r2SCAN predicts that Th₂NiC (Cmcm) has a magnetic moment of 0.00 μB per atom.